crystal & case & theory & remark & result \\
\hline
NH-decorated oxygen vacancy close to the a-SiO$_{2}$/a-InGaZnO$_{4}$ interface in model 2 & at a depth of 5.7 Å in amorphous SiO$_{2}$ from interface 1 & r2SCAN & one site in one model; not checked against measurements & binding energy (positive if bound) relative to a free NH radical (charge 0 before and after) 5.99 eV; binding energy (positive if bound) relative to a free NH radical (Fermi level at the VBM of amorphous InGaZnO4) 4.43 eV; binding energy (positive if bound) relative to a free NH radical (Fermi level at mid-gap of amorphous InGaZnO4) 5.94 eV; binding energy (positive if bound) relative to a free NH radical (Fermi level at the CBM of amorphous InGaZnO4) 5.99 eV \\
V_O + NH complex near the a-HfO$_{2}$/a-In$_{2}$O$_{3}$ interface & at a depth of 0.6 Å in amorphous In$_{2}$O$_{3}$ from interface 1 & r2SCAN & one site in one model; not checked against measurements & binding energy (positive if bound) relative to a free NH radical (charge +1 before and after) 3.16 eV; binding energy (positive if bound) relative to a free NH radical (charge 0 before and after) 4.08 eV \\
an O vacancy with added NH near the interface of amorphous Al2O3 on amorphous InGaZnO4 & 0.7 Å into the amorphous InGaZnO4 from interface 2 & r2SCAN & one site in one model; a lower structure may be missing; the passivant doesn't stay bonded at the defect; includes a wider rearrangement of the stack; not checked against measurements & binding energy (positive if bound) relative to a free NH radical (charge +2 before and after) 2.62 eV; binding energy (positive if bound) relative to a free NH radical (Fermi level at the VBM of amorphous InGaZnO4) 2.62 eV \\